Simulation summary

Task: estimate the r2SCAN result for hexagonal Nb1 Rb1 S2 in P6_3/mmc.
Answer: difference 1/ε∞ − 1/ε0 behind the cooling 0.0165